Computed values

## (10-12) Cs6K3AlSb4 surface (space group P63/mmc)
the study of adsorption in HSE06 (starting from r2SCAN+rVV10's structures) results
HSE06 ΔE_ads(C): 4.77 eV

## (010) K2NaAlAs2 surface (space group Ibam)
the study of adsorption in HSE06 (starting from r2SCAN+rVV10's structures) results
HSE06 ΔE_ads(C): 5.50 eV